Au-Mn-Sn compound Au2MnSn (space group No. 123), 119Sn Mössbauer effect by r2SCAN -> isomer shift against CaSnO3 or SnO2 (Sn) 2.52 mm/s, quadrupole splitting (Sn) 1.04 mm/s, field gradient Vzz (Sn) -12.6 ×10²¹ V/m², field gradient's asymmetry (Sn) 0.00
Sc-Co-Ru-Sn compound Sc3Co2RuSn3 (space group No. 189), 119Sn Mössbauer effect by r2SCAN -> isomer shift against CaSnO3 or SnO2 (Sn) 1.63 mm/s, quadrupole splitting (Sn) -1.32 mm/s, field gradient Vzz (Sn) 15.9 ×10²¹ V/m²
Sr6Sn2NS (space group Fm-3m), 119Sn Mössbauer spectrum by r²SCAN+rVV10 -> isomer shift against CaSnO3 or SnO2 (Sn) 1.90 mm/s, quadrupole splitting (Sn) 0.00 mm/s
Nd-Ni-Sn compound NdNi5Sn (space group No. 194), 119Sn Mössbauer effect by r2SCAN -> isomer shift against CaSnO3 or SnO2 (Sn) 1.58 mm/s, quadrupole splitting (Sn) 0.90 mm/s, field gradient Vzz (Sn) -10.8 ×10²¹ V/m², field gradient's asymmetry (Sn) 0.00
Au-Pd-Sn compound Au2PdSn (space group No. 216), 119Sn Mössbauer effect by r2SCAN -> isomer shift against CaSnO3 or SnO2 (Sn) 2.06 mm/s, quadrupole splitting (Sn) 0.00 mm/s
lanthanum tin silicide La6Sn2Si (space group No. 38), 119Sn Mössbauer effect by r2SCAN -> isomer shift against CaSnO3 or SnO2 (Sn) 1.87 mm/s, quadrupole splitting (Sn) -0.33 mm/s, field gradient Vzz (Sn) 3.50 ×10²¹ V/m², field gradient's asymmetry (Sn) 0.97
La12Co5Sn (space group Immm), 119Sn Mössbauer spectrum by r2SCAN -> isomer shift against CaSnO3 or SnO2 (Sn) 1.86 mm/s, quadrupole splitting (Sn) -0.36 mm/s, field gradient Vzz (Sn) 4.16 ×10²¹ V/m², field gradient's asymmetry (Sn) 0.49
Sc-Ni-Pd-Sn compound Sc3NiPd2Sn3 (space group No. 189), 119Sn Mössbauer effect by r2SCAN -> isomer shift against CaSnO3 or SnO2 (Sn) 1.67 mm/s, quadrupole splitting (Sn) 0.81 mm/s, field gradient Vzz (Sn) -8.82 ×10²¹ V/m², field gradient's asymmetry (Sn) 0.80
BaSnGeO5 (space group No. 15), 119Sn Mössbauer effect by r2SCAN -> isomer shift against CaSnO3 or SnO2 (Sn) 0.10 mm/s, quadrupole splitting (Sn) 1.67 mm/s, field gradient Vzz (Sn) -19.1 ×10²¹ V/m², field gradient's asymmetry (Sn) 0.57
La4SnSeS2 (space group No. 10), 119Sn Mössbauer effect by r²SCAN+rVV10 -> isomer shift against CaSnO3 or SnO2 (Sn) 2.02 mm/s, quadrupole splitting (Sn) -0.08 mm/s, field gradient Vzz (Sn) 0.97 ×10²¹ V/m², field gradient's asymmetry (Sn) 0.49
yttrium silver tin silicide Y3Ag4Sn2Si2 (space group No. 71), 119Sn Mössbauer effect by r2SCAN -> isomer shift against CaSnO3 or SnO2 (Sn) 1.70 mm/s, quadrupole splitting (Sn) -0.98 mm/s, field gradient Vzz (Sn) 11.0 ×10²¹ V/m², field gradient's asymmetry (Sn) 0.70
SrMgAu4Sn2 (space group R-3m), 119Sn Mössbauer spectrum by r2SCAN -> isomer shift against CaSnO3 or SnO2 (Sn) 2.13 mm/s, quadrupole splitting (Sn) -0.25 mm/s, field gradient Vzz (Sn) 2.98 ×10²¹ V/m², field gradient's asymmetry (Sn) 0.00